1. amorphous In-Ga-Zn oxide (In:Ga:Zn = 1:3:6), O atom (bonded to 1 In, 1 Ga and 2 Zn; 2.89 Å from the defect) at interstitial H (charge -1; as a hydroxyl; nearest metals Zn at 2.6 Å, Zn at 2.6 Å, Zn at 2.6 Å, Ga at 2.6 Å and Zn at 2.8 Å): LAK on r2SCAN geometries (remark: such values missed their lab check; a learned potential made the glass; it may ionize in a larger cell; metals trap two of the electrons, and in HSE06 such forms are almost never as stable as charge +1; includes a lasting rearrangement of the glass) quadrupole coupling C_Q of ¹⁷O 2.13 MHz
2. non-crystalline In-Zn oxide of metal composition In:Zn = 1:3, O atom (bonded to 1 In and 3 Zn; 2.98 Å from the defect) at interstitial H (charge -1; as a hydroxyl; nearest metals Zn at 2.4 Å, Zn at 2.4 Å, Zn at 2.7 Å, Zn at 2.8 Å and Zn at 2.9 Å): HSE06 on r2SCAN geometries (remark: such values missed their lab check; a learned potential made the glass; it may ionize in a larger cell; metals trap two of the electrons, and in HSE06 such forms are almost never as stable as charge +1; includes a lasting rearrangement of the glass) quadrupole coupling C_Q of ¹⁷O -2.69 MHz
3. a-InGaZnO4 at a low density of 5.24 g/cm³, O atom (bonded to 2 In and 1 Ga; 2.86 Å from the defect) at an O vacancy with one H 2.8 Å away (charge -1; as H on metal; the missing O was bonded to 2 Ga and 2 Zn; the metals nearest to the vacant site are Ga at 1.5 Å, Ga at 1.6 Å, Zn at 2.5 Å, Zn at 2.8 Å and Ga at 3.6 Å): HSE06 on r2SCAN geometries (remark: such values missed their lab check; a learned potential made the glass; metals trap two of the electrons, and in HSE06 such forms are almost never as stable as charge +1) quadrupole coupling C_Q of ¹⁷O 4.81 MHz
4. non-crystalline Ga-Zn oxide of metal composition Ga:Zn = 1:1, O atom (bonded to 3 Zn at 1.90 to 1.93 Å), quenched structure 6, no defects: r2SCAN with semicore states (remark: such values missed their lab check; a learned potential made the glass) quadrupole coupling C_Q of ¹⁷O 3.34 MHz
5. non-crystalline In-Ga oxide of metal composition In:Ga = 2:1, O atom (bonded to 3 In and 1 Ga at 1.84 to 2.65 Å), quenched structure 5, no defects: LAK on r2SCAN geometries (remark: such values missed their lab check; a learned potential made the glass) quadrupole coupling C_Q of ¹⁷O -3.25 MHz
6. a-In–Ga–Zn–O with cation ratio In:Ga:Zn = 3:1:1, O atom (bonded to 2 In and 2 Zn; 2.36 Å from the defect) at an O vacancy holding one H (charge -1; as H on metal; the missing O was bonded to 2 In and 2 Zn; nearest metals Zn at 1.7 Å, In at 1.9 Å, Zn at 2.2 Å, In at 2.4 Å and Zn at 3.3 Å): HSE06 on r2SCAN geometries (remark: such values missed their lab check; a learned potential made the glass; it may ionize in a larger cell; metals trap two of the electrons, and in HSE06 such forms are almost never as stable as charge +1) quadrupole coupling C_Q of ¹⁷O 1.61 MHz
7. non-crystalline Ga-Zn oxide of metal composition Ga:Zn = 2:1, O atom (bonded to 3 Ga and 1 Zn; to 2 Ga and 1 Zn without the defect; 3.88 Å from the defect) at interstitial H (charge -1; as a hydroxyl; nearest metals Ga at 2.5 Å, Ga at 2.7 Å, Ga at 3.1 Å, Ga at 3.3 Å and Ga at 3.3 Å): HSE06 on r2SCAN geometries (remark: such values missed their lab check; a learned potential made the glass; metals trap two of the electrons; includes a lasting rearrangement of the glass; the sign means little, as η is near 1) quadrupole coupling C_Q of ¹⁷O -3.19 MHz
8. non-crystalline In-Ga oxide of metal composition In:Ga = 1:2, O atom (bonded to 3 Ga at 1.84 to 1.89 Å), quenched structure 6, no defects: r2SCAN with semicore states (remark: such values missed their lab check; a learned potential made the glass) quadrupole coupling C_Q of ¹⁷O 5.01 MHz
9. a-In–Ga–Zn–O with cation ratio In:Ga:Zn = 2:3:1, O atom (bonded to 3 In and 1 Ga at 1.90 to 2.34 Å), quenched structure 3, no defects: LAK on r2SCAN geometries (remark: such values missed their lab check; a learned potential made the glass) quadrupole coupling C_Q of ¹⁷O 2.44 MHz
10. non-crystalline Ga-Zn oxide of metal composition Ga:Zn = 1:2, O atom (bonded to 1 Ga and 3 Zn at 1.83 to 2.11 Å), quenched structure 3, no defects: LAK on r2SCAN geometries (remark: such values missed their lab check; a learned potential made the glass) quadrupole coupling C_Q of ¹⁷O -2.55 MHz
11. a-In–Ga–Zn–O with cation ratio In:Ga:Zn = 5:1:6, O atom (bonded to 1 In and 3 Zn; 2.96 Å from the defect) at an O vacancy holding one H (charge +1; as H on metal; the missing O was bonded to 1 In and 2 Zn; nearest metals Zn at 1.9 Å, Zn at 2.0 Å, In at 2.3 Å, Zn at 2.8 Å and Zn at 3.1 Å): r2SCAN meta-GGA (remark: such values missed their lab check; a learned potential made the glass; includes a lasting rearrangement of the glass) quadrupole coupling C_Q of ¹⁷O -1.94 MHz, field-gradient asymmetry η 0.71
12. non-crystalline Ga-Zn oxide of metal composition Ga:Zn = 5:1, O atom (bonded to 2 Ga; 2.38 Å from the defect) at interstitial H (charge -1; as a hydroxyl; nearest metals Zn at 2.5 Å, Ga at 2.5 Å, Zn at 2.6 Å, Ga at 2.8 Å and Ga at 3.0 Å): LAK on r2SCAN geometries (remark: such values missed their lab check; a learned potential made the glass; metals trap two of the electrons) quadrupole coupling C_Q of ¹⁷O 5.27 MHz
13. a-In–Ga–Zn–O with cation ratio In:Ga:Zn = 2:1:3, O atom (bonded to 2 In and 2 Zn; 3.33 Å from the defect) at an O vacancy holding one H (charge -1; as H on metal; the missing O was bonded to 2 In and 2 Zn; nearest metals Zn at 1.8 Å, Zn at 1.9 Å, In at 2.4 Å, In at 3.1 Å and Zn at 3.5 Å): HSE06 on r2SCAN geometries (remark: such values missed their lab check; a learned potential made the glass; the structure isn't a minimum in HSE06; it may ionize in a larger cell; metals trap two of the electrons, and in HSE06 such forms are almost never as stable as charge +1) quadrupole coupling C_Q of ¹⁷O 3.76 MHz
14. glassy Ga2O3, O atom (bonded to 3 Ga; 2.77 Å from the defect) at an O vacancy with one H 3.0 Å away (charge -1; as H on metal; the missing O was bonded to 3 Ga; the metals nearest to the vacant site are Ga at 1.0 Å, Ga at 1.8 Å, Ga at 2.5 Å, Ga at 3.0 Å and Ga at 3.2 Å): r2SCAN meta-GGA (remark: such values missed their lab check; a learned potential made the glass; metals trap two of the electrons; includes a lasting rearrangement of the glass) quadrupole coupling C_Q of ¹⁷O 4.64 MHz, field-gradient asymmetry η 0.46
15. a-In–Ga–Zn–O with cation ratio In:Ga:Zn = 3:2:1, O atom (bonded to 2 In, 1 Ga and 1 Zn; 3.15 Å from the defect) at an O vacancy holding one H (charge -1; as H on metal; the missing O was bonded to 1 In, 2 Ga and 1 Zn; nearest metals Ga at 1.8 Å, In at 1.9 Å, Ga at 2.3 Å, Zn at 2.3 Å and Ga at 3.5 Å): HSE06 on r2SCAN geometries (remark: such values missed their lab check; a learned potential made the glass; metals trap two of the electrons, and in HSE06 such forms are almost never as stable as charge +1) quadrupole coupling C_Q of ¹⁷O 2.63 MHz
16. non-crystalline Ga-Zn oxide of metal composition Ga:Zn = 1:5, O atom (bonded to 1 Ga and 2 Zn; 3.36 Å from the defect) at interstitial H (charge -1; as H on metal; nearest metals Zn at 1.7 Å, Zn at 1.8 Å, Zn at 2.9 Å, Zn at 3.0 Å and Ga at 3.1 Å): LAK on r2SCAN geometries (remark: such values missed their lab check; a learned potential made the glass; usually not the lowest form at this charge) quadrupole coupling C_Q of ¹⁷O 3.82 MHz
17. glassy In2O3, O atom (of a hydroxyl; neighbours In at 2.12 Å (which has 5 O), In at 2.19 Å (6 O); H at 0.988 Å; 0.99 Å from the defect) at interstitial H (charge +1; as a hydroxyl; nearest metals In at 2.5 Å, In at 2.6 Å, In at 2.7 Å, In at 2.8 Å and In at 3.0 Å): r2SCAN meta-GGA (remark: such values missed their lab check; a learned potential made the glass) quadrupole coupling C_Q of ¹⁷O -5.19 MHz, field-gradient asymmetry η 0.17
18. non-crystalline In-Zn oxide of metal composition In:Zn = 1:1, O atom (of a hydroxyl; neighbours In at 2.17 Å (which has 5 O), Zn at 2.18 Å (5 O), In at 2.36 Å (5 O); H at 0.985 Å; 0.98 Å from the defect) at interstitial H (charge -1; as a hydroxyl; nearest metals Zn at 2.5 Å, Zn at 2.5 Å, In at 2.6 Å, In at 2.9 Å and In at 3.1 Å): HSE06 on r2SCAN geometries (remark: such values missed their lab check; a learned potential made the glass; it may ionize in a larger cell; metals trap two of the electrons, and in HSE06 such forms are almost never as stable as charge +1; includes a lasting rearrangement of the glass) quadrupole coupling C_Q of ¹⁷O -4.92 MHz, field-gradient asymmetry η 0.40
19. non-crystalline In-Ga oxide of metal composition In:Ga = 1:5, O atom (bonded to 3 Ga at 1.82 to 1.89 Å) (the lower in coupling of 2 such), quenched structure 8, no defects: LAK on r2SCAN geometries (remark: such values missed their lab check; a learned potential made the glass) quadrupole coupling C_Q of ¹⁷O 4.57 MHz
20. amorphous In-Zn oxide (In:Zn = 2:1), O atom (bonded to 4 In; 3.91 Å from the defect) at an O vacancy holding two H (charge +2; as one H on metal and a hydroxyl; the missing O was bonded to 2 In and 2 Zn; nearest metals Zn at 2.2 Å, In at 2.2 Å, Zn at 2.3 Å, In at 2.6 Å and In at 2.9 Å): r2SCAN meta-GGA (remark: such values missed their lab check; a learned potential made the glass; includes a lasting rearrangement of the glass) quadrupole coupling C_Q of ¹⁷O 2.51 MHz, field-gradient asymmetry η 0.47
21. non-crystalline In-Zn oxide of metal composition In:Zn = 1:2, O atom (bonded to 1 In and 3 Zn at 2.06 to 2.20 Å), quenched structure 7, no defects: r2SCAN with semicore states (remark: such values missed their lab check; a learned potential made the glass) quadrupole coupling C_Q of ¹⁷O 4.76 MHz
22. non-crystalline In-Ga oxide of metal composition In:Ga = 1:1, O atom (bonded to 1 In and 1 Ga; to 1 In and 2 Ga without the defect; 3.29 Å from the defect) at an O vacancy holding one H (charge +1; as H on metal; the missing O was bonded to 2 In and 1 Ga; nearest metals Ga at 1.7 Å, In at 2.2 Å, In at 2.3 Å, In at 3.6 Å and In at 3.7 Å): r2SCAN meta-GGA (remark: such values missed their lab check; a learned potential made the glass) quadrupole coupling C_Q of ¹⁷O 5.94 MHz, field-gradient asymmetry η 0.69
23. a-In–Ga–Zn–O with cation ratio In:Ga:Zn = 1:3:2, O atom (bonded to 2 Ga and 1 Zn; 2.96 Å from the defect) at an O vacancy holding one H (charge +1; as H on metal; the missing O was bonded to 3 Ga; nearest metals Ga at 1.8 Å, Ga at 1.8 Å, Ga at 3.3 Å, Ga at 3.4 Å and Ga at 3.4 Å): HSE06 on r2SCAN geometries (remark: such values missed their lab check; a learned potential made the glass) quadrupole coupling C_Q of ¹⁷O 5.95 MHz
24. a-In–Ga–Zn–O with cation ratio In:Ga:Zn = 1:1:4, O atom (bonded to 2 Ga and 1 Zn; 3.22 Å from the defect) at an O vacancy (charge +2; the missing O was bonded to 1 Ga and 2 Zn; nearest metals Zn at 2.1 Å, Zn at 2.3 Å, Ga at 2.9 Å, Zn at 3.1 Å and Zn at 3.2 Å): HSE06 on r2SCAN geometries (remark: such values missed their lab check; a learned potential made the glass) quadrupole coupling C_Q of ¹⁷O 4.18 MHz
25. a-In–Ga–Zn–O with cation ratio In:Ga:Zn = 2:1:1, O atom (bonded to 1 Ga and 3 Zn; 2.47 Å from the defect) at an O vacancy holding one H (charge -1; as H on metal; the missing O was bonded to 1 Ga and 2 Zn; nearest metals Zn at 1.6 Å, Ga at 1.6 Å, Zn at 2.6 Å, Zn at 2.7 Å and Zn at 3.4 Å): LAK on r2SCAN geometries (remark: such values missed their lab check; a learned potential made the glass; it may ionize in a larger cell; metals trap two of the electrons, and in HSE06 such forms are almost never as stable as charge +1) quadrupole coupling C_Q of ¹⁷O 3.77 MHz
26. a-In–Ga–Zn–O with cation ratio In:Ga:Zn = 1:2:1, O atom (bonded to 2 In and 2 Ga at 1.91 to 2.38 Å), quenched structure 5, no defects: LAK on r2SCAN geometries (remark: such values missed their lab check; a learned potential made the glass) quadrupole coupling C_Q of ¹⁷O 3.84 MHz
27. non-crystalline In-Ga oxide of metal composition In:Ga = 3:1, O atom (bonded to 3 Ga; 3.08 Å from the defect) at an O vacancy holding one H (charge +1; as H on metal; the missing O was bonded to 3 In and 1 Ga; nearest metals In at 2.1 Å, In at 2.1 Å, Ga at 2.4 Å, In at 2.6 Å and In at 3.6 Å): r2SCAN meta-GGA (remark: such values missed their lab check; a learned potential made the glass) quadrupole coupling C_Q of ¹⁷O 5.20 MHz, field-gradient asymmetry η 0.17
28. non-crystalline In-Zn oxide of metal composition In:Zn = 5:1, O atom (neighbours In at 2.15 Å (which has 5 O), In at 2.19 Å (6 O), In at 2.19 Å (6 O), In at 2.38 Å (6 O); 3.39 Å from the defect) at an O vacancy holding one H (charge +1; as H on metal; the missing O was bonded to 2 In and 1 Zn; nearest metals Zn at 1.9 Å, In at 2.2 Å, In at 2.6 Å, Zn at 2.7 Å and In at 3.3 Å): HSE06 on r2SCAN geometries (remark: such values missed their lab check; a learned potential made the glass; includes a lasting rearrangement of the glass) quadrupole coupling C_Q of ¹⁷O -1.91 MHz, field-gradient asymmetry η 0.20
29. a-In–Ga–Zn–O with cation ratio In:Ga:Zn = 10:1:1, O atom (bonded to 2 In and 1 Ga; 3.52 Å from the defect) at interstitial H (charge -1; as a hydroxyl; nearest metals In at 2.5 Å, In at 2.7 Å, In at 2.8 Å, Ga at 2.8 Å and Ga at 2.9 Å): LAK on r2SCAN geometries (remark: such values missed their lab check; a learned potential made the glass; it may ionize in a larger cell; metals trap two of the electrons, and in HSE06 such forms are almost never as stable as charge +1) quadrupole coupling C_Q of ¹⁷O 4.54 MHz
30. non-crystalline In-Zn oxide of metal composition In:Zn = 1:5, O atom (bonded to 1 In and 3 Zn; 2.83 Å from the defect) at interstitial H (charge -1; as H on metal; nearest metals Zn at 1.7 Å, Zn at 1.7 Å, Zn at 2.9 Å, Zn at 3.1 Å and Zn at 3.2 Å): r2SCAN meta-GGA (remark: such values missed their lab check; a learned potential made the glass; usually not the lowest form at this charge) quadrupole coupling C_Q of ¹⁷O 1.85 MHz, field-gradient asymmetry η 0.68
31. a-In–Ga–Zn–O with cation ratio In:Ga:Zn = 5:1:3, O atom (bonded to 1 In, 1 Ga and 2 Zn; 3.71 Å from the defect) at an O vacancy (charge 0; the missing O was bonded to 3 In and 1 Zn; nearest metals Zn at 1.7 Å, In at 2.0 Å, In at 2.2 Å, In at 2.8 Å and Zn at 3.0 Å): LAK on r2SCAN geometries (remark: such values missed their lab check; a learned potential made the glass; it may ionize in a larger cell) quadrupole coupling C_Q of ¹⁷O 2.15 MHz
32. a-In–Ga–Zn–O with cation ratio In:Ga:Zn = 1:1:2, O atom (neighbours Ga at 1.85 Å (which has 4 O), Ga at 1.87 Å (4 O), Zn at 1.89 Å (4 O); 3.71 Å from the defect) at an O vacancy (charge 0; the missing O was bonded to 2 Ga and 1 Zn; nearest metals Zn at 1.5 Å, Ga at 1.8 Å, Ga at 2.1 Å, Zn at 3.1 Å and Zn at 3.3 Å): r2SCAN meta-GGA (remark: such values missed their lab check; a learned potential made the glass; includes a lasting rearrangement of the glass) quadrupole coupling C_Q of ¹⁷O 4.27 MHz, field-gradient asymmetry η 0.47